formula	space group	method	average atomic basin volume of scandium from Bader analysis [Å^3]	average atomic basin volume of ruthenium from Bader analysis [Å^3]	average atomic basin volume of rhodium from Bader analysis [Å^3]
Sc3Ru2Rh	P4/mmm, tetragonal	r²SCAN	10.0	22.6	22.7